Simulation summary

HSE06 predicts that a potassium substitutional on gallium (K$_{Ga}$) in gallium nitride (charge -1, spin 1/2, about Cs symmetry, nucleus: Ga with 4 N at 1.93 to 1.96 Å, 1.96 Å from the atom with the most spin) (remark: the isotropic part lacks core polarization) has a gallium-69 contact hyperfine constant of -78.2 MHz and an axial hyperfine coupling constant b of ⁶⁹Ga (with A∥ = a + 2b) of -2.58 MHz. PBEsol on HSE06 geometries gives a vacancy–lithium defect pair (V$_{O}$–Li$_{Ga}$) in monoclinic gallium(III) oxide (charge +1, spin 1/2, on the Ga site with 4 O at a mean 1.84 Å and the O site with 3 Ga at a mean 1.91 Å, about C1 symmetry, nucleus: Ga with 6 O at 1.92 to 2.07 Å, 2.03 Å from the atom with the most spin) (remark: the isotropic part lacks core polarization) a gallium-69 contact hyperfine constant of -50.0 MHz and an axial hyperfine coupling constant b of ⁶⁹Ga (with A∥ = a + 2b) of -0.44 MHz.